Calculated properties

1. perovskite SrZrO<sub>3</sub> supercell of 8 formula units with 1 Zr replaced by Sc and another 1 by Nb, lowest-energy config. found, stress = 0, SG P-1, pseudocubic a ≤ b ≤ c: PBEsol on r2SCAN+rVV10 geometries (remark: not checked against measurements) average a-axis dynamical effective charge of oxygen -2.80 e, mean oxygen dynamical effective charge along the b axis -2.83 e, avg. O Born effective charge (BEC, cc component) -2.83 e
2. perovskite BaZrO<sub>3</sub> with 1 substitutional Zr_Ba and 1 V_Ba in 8 formula units, lowest-energy ordering among those sampled, stress-free, SG Pmm2, pseudocubic lattice parameters ordered a ≤ b ≤ c: PBEsol on r2SCAN+rVV10 geometries (remark: not checked against measurements) average a-axis dynamical effective charge of oxygen -2.97 e, mean oxygen dynamical effective charge along the b axis -2.87 e, avg. O Born effective charge (BEC, cc component) -2.66 e
3. perovskite SrHfO<sub>3</sub> supercell of 8 formula units with 1 Sr replaced by Bi and another 1 by Li, most stable configuration found, stress-free, Pm symmetry, pseudocubic setting (a ≤ b ≤ c): PBEsol on r2SCAN+rVV10 geometries (remark: not checked against measurements) average a-axis dynamical effective charge of oxygen -2.75 e, mean oxygen dynamical effective charge along the b axis -2.72 e, avg. O Born effective charge (BEC, cc component) -2.74 e
4. perovskite LaLuO3, (110) film at 0% biaxial strain, space group P-1, pseudocubic axes a ≤ b: PBEsol on r2SCAN+rVV10 geometries (remark: not checked against measurements) average a-axis dynamical effective charge of oxygen -2.71 e, mean oxygen dynamical effective charge along the b axis -2.53 e, avg. O Born effective charge (BEC, cc component) -2.71 e
5. Ruddlesden-Popper phase Sr<sub>4</sub>Hf<sub>3</sub>O<sub>10</sub>, (001) thin film, 0% in-plane biaxial strain, P21/c, ideal Ruddlesden-Popper setting with a ≤ b: PBEsol on r2SCAN+rVV10 geometries (remark: not checked against measurements; the Ruddlesden-Popper cell can't hold tilts that may lower it) average a-axis dynamical effective charge of oxygen -2.68 e, mean oxygen dynamical effective charge along the b axis -2.68 e, avg. O Born effective charge (BEC, cc component) -2.65 e
6. perovskite SrTiO3 with 1 Ca for Sr and 1 Hf for Ti in 8 formula units, one quasi-random cell, stress-free, space group P1, pseudocubic axes a ≤ b ≤ c: PBEsol on r2SCAN+rVV10 geometries (remark: not checked against measurements) average a-axis dynamical effective charge of oxygen -3.07 e, mean oxygen dynamical effective charge along the b axis -3.10 e, avg. O Born effective charge (BEC, cc component) -3.02 e